Crystal; Space group; Case; Functional; Strain normal to the (11-20) plane [%]
HfCoGe2Si2; R3m, #160; (11-20) biaxial strain, ε = -1%; DFT-PBE; 0.920
Li2TaNbO6; R3; +0.75% biaxial strain in the (11-20) plane; DFT-PBEsol; -0.463
ScYAl2O6; P-3m1, #164; (11-20) biaxial strain, ε = -0.8%; DFT-PBEsol; 0.814
Sn4C3Ge; P3m1, #156; (11-20) biaxial strain, ε = -0.75%; DFT-PBEsol; 0.848
Hf2AuAl3; R-3m, #166; (11-20) biaxial strain, ε = -1.2%; DFT (LDA); 0.773
Mn6SnBi; P-6m2, #187; (11-20) biaxial strain, ε = -3%; DFT-PBE; 2.804
Sn2Si3Ge5; R3m, #160; (11-20) biaxial strain, ε = -2.25%; DFT-PBE; 1.316
KNi2In9; P6/mmm, #191; (11-20) biaxial strain, ε = +2%; DFT-PBEsol; -1.545